## oxygen vacancy near the a-SiO2/a-InGaZnO4 interface, 0.7 Å into the amorphous InGaZnO4 from interface 2
HISS results
remark: one site in one model; one charge is only metastable; the same calculation in HSE06 missed its lab check
transition level above valence band of amorphous InGaZnO4 (0/-1): 5.07 eV